First-principles data

Calculations on extra O atom at an interstitial site near the amorphous Al₂O₃/amorphous In₃GaZn₂O₈ interface (2.3 Å into the amorphous Al2O3 from interface 1, bonded to 2 O at charge +2, bonded to 1 Al + 1 In + 1 Zn at charge -2) with TASK (remark: one site in one model; one charge is only metastable; the glass itself may hold the carrier; not converged with the cell's size; its depth differs with its charge; the same calculation in HSE06 missed its lab check) yield an E(+2/+1) − EV, with EV of amorphous In₃GaZn₂O₈ of -0.22 eV.